Calculated properties

At the PBEsol level, CoFeNi4Pt4 (#99) shows a magnetic moment of 0.84 μ_B/atom.
At the mBEEF level, C4HfMoTi2 (#12) shows an average DOS within approximately ±0.2 eV of the Fermi level of 0.320 states/eV per atom.
According to HSE06, B2Ba2MgS6 (#12) has an a of 11.43 Å, a lattice constant b of 6.418 Å, a c of 7.711 Å, a theoretical density of 3.406 g/cc, a nearest-neighbor distance averaged over all atoms of 2.139 Å and a β (conventional cell) of 117.9 deg.
According to r2SCAN, TaIrZn2 (I-4m2) has an atomic volume of 14.8 Å^3/atom.
At the vdW-DF3-opt2 level, the HfIr2Zn(110) surface (#225) (4.4 Å slab) shows a work function Φ of 4.63 eV.
According to MACE-MPA-0 (machine-learned potential), the Cu2In(001) surface (#63) (10.7 Å slab) has an E_surf of 0.78 J m-2.
According to HSE06, the BaBi2Zn2(10-11) surface (#164) (3.6 Å slab) has an electron affinity χ of 3.53 eV.
At the HSE12s level, the ordered Sr0.5Ca0.5AuSn(11-20) surface (#164) (9.6 Å slab) shows a work function Φ of 3.90 eV.
At the PBEsol level, a Ge_C center in CMg2Rh6 (#225) (1 out of 4) shows a ΔE_sub of 1.77 eV.
According to mBEEF, Al27Cu2Ni16 (R3m) (far pair) (remark: doubtful: it includes the strain energy of another functional's geometry) has a defect pairing energy (negative when pairing is favourable) of -0.005 eV.
At the r2SCAN level, a V_In⁰ center (site 2 of 6) in ordered InP0.875As0.125 (#38) (32-atom supercell) (remark: doubtful: the moment doesn't fit the electron count, so bands are partly filled on this k-mesh) shows a net magnetic moment of the simulation cell (spin only) of 0.716 Bohr magnetons and a maximum local spin moment of 0.104 Bohr magnetons.
According to HSE06, a Ca_Rb center in RbI3 (rubidium triiodide) (#62) (1 out of 8) has a theoretical max. energy gap near EF of 1.139 eV and a theoretical energy of the lowest unoccupied state relative to the highest occupied state of 0.000 eV.